First-principles data

With r2SCAN, we obtain for a Zn atom (bonded to 4 O and 1 H; to 4 O without the defect; 1.87 Å from the defect) at interstitial H (charge -1; as H on metal; nearest metals Ga at 1.7 Å, Zn at 1.9 Å, Ga at 2.4 Å, Ga at 2.6 Å and Ga at 3.2 Å) in amorphous InGaZnO4 (cooled at 3 K/ps) (remark: such values missed their lab check; a learned potential made the glass; usually not the lowest form at this charge) a ⁶⁷Zn quadrupole coupling C_Q (eQV_zz/h) of 9.8 MHz and an asymmetry parameter of the nuclear quadrupole interaction of 0.57.